Simulation summary

Calculations on a (10-11) slab of Ge5Si (space group P-62m, no. 189) (H-terminated 8.8 Å slab) with PBEsol yield a surface formation energy with respect to the bulk and H2 molecules of 0.371 J/m².

With r²SCAN+SOC, we obtain for a (11-20) slab of Ti2GeN (space group R-3m, no. 166) (d_slab = 4.5 Å) a calculated energy band gap of 0.0 eV.

With HSE06, we obtain for a neutral Sn vacancy in Pd9Sn2Bi (space group P4/mmm) (24-atom cell) a near-Fermi-level density of states (DOS, window half-width ≈ 0.4 eV) of 0.361 states/eV per atom.

With HSE06, we obtain for a neutral Ta vacancy (site 1 of 2) in TaSi2C3 (space group Cm) (36-atom cell) a near-Fermi-level density of states (DOS, window half-width ≈ 0.4 eV) of 0.140 states/eV per atom.

With HSE06+D3, we obtain for a two-dimensional crystal of Ga2SeS (space group Cm, no. 8) (1L) (remark: doubtful) an EA of 3.3 eV.

Calculations on a substitutional scandium impurity at the tantalum site in trirutile magnesium ditantalate (substituted fraction x = 1/8) with LDA (remark: doubtful: it includes the strain energy of another functional's geometry) yield a substitutional energy of 3.7 eV.

Calculations on ZnIr3 (space group P-6m2, no. 187) with MACE-MPA-0 (machine-learned potential) yield an elastic stiffness coefficient c44 of 79.09 GPa, a ν_VRH of 0.333, an aggregate compressional wave velocity VP of 4.870 km/s, a transverse wave speed cT in a polycrystalline solid of 2.435 km/s and a Debye temperature derived from elastic moduli of 334.4 K.

Calculations on a (100) slab of NiNb2Ge2 (space group C2/m, no. 12) (d_slab = 12.8 Å) with HSE12s yield a near-Fermi-level density of states (DOS, window half-width ≈ 0.2 eV) of 0.348 states/eV per atom.